Simulation summary

Formula & Symmetry & Case & Theory & Remark & Result \\
\hline
wurtzite gallium(III) nitride & - & B–As complex (B$_{Ga}$–As$_{N}$), spin-polarized, total moment 0 μB at charge state +2 and 1 μB at charge state +1 & HSE06 & one vibration describes it poorly; such values missed their lab check & Huang Rhys factor (charge +2, from the geometry of charge +1) 20; effective phonon energy (charge +2, along the +2/+1 configuration coordinate) 33 meV; Huang Rhys factor (charge +1, from the geometry of charge +2) 47; effective phonon energy (charge +1, along the +2/+1 configuration coordinate) 40 meV; emission width at 0 K (electron capture at charge +2) 0.46 eV \\
α-quartz silicon dioxide & - & Zr–S complex (Zr$_{Si}$–S$_{O}$), spin-polarized, total moment 1 μB at charge state +1 and 0 μB at charge state 0 & HISS & it has rearranged away from the named sites; one vibration describes it poorly; such values missed their lab check & Huang Rhys factor (charge +1, from the geometry of charge 0) 65; effective phonon energy (charge +1, along the +1/0 configuration coordinate) 21 meV; Huang Rhys factor (charge 0, from the geometry of charge +1) 70; effective phonon energy (charge 0, along the +1/0 configuration coordinate) 18 meV; emission width at 0 K (electron capture at charge +1) 0.52 eV; emission width at 0 K (hole capture at charge 0) 0.52 eV \\
HfZrO$_4$ (HZO) & Pc & interstitial N (N$_{i}$), spin-polarized, total moment 1 μB at charge state 0 and 0 μB at charge state -1 & DD-r²SCAN & one vibration describes it poorly; such values missed their lab check & Huang Rhys factor (charge 0, from the geometry of charge -1) 58; effective phonon energy (charge 0, along the 0/-1 configuration coordinate) 28 meV; Huang Rhys factor (charge -1, from the geometry of charge 0) 39; effective phonon energy (charge -1, along the 0/-1 configuration coordinate) 40 meV; emission width at 0 K (electron capture at charge 0) 0.39 eV \\
beta-Ga2O3 & C2/m & S on O's site next to interstitial H, on the O site with 3 Ga neighbours at a mean 1.91 Å, net spin 0 μB at charge +3 and 1 μB at charge +2 & r2SCAN & one charge is never the lowest (negative U); the pair isn't bound at some charges; one vibration describes it poorly; from an extrapolated curve; such values missed their lab check & Huang Rhys factor (charge +3, from the geometry of charge +2) 32; Huang Rhys factor (charge +2, from the geometry of charge +3) 66 \\